First-principles data

1. tetragonal Si13Sn (space group I-4m2), neutral hydrogen interstitial, 28-atom cell, Sn-rich growth conditions: DFT-r2SCAN defect formation energy 1.54 eV
2. rhombohedral BaMo6Te8 (space group R-3), neutral carbon interstitial, relative to the pure elements, supercell of 30 atoms: optB88-vdW (remark: doubtful: it includes the strain energy of another functional's geometry) defect formation energy 2.67 eV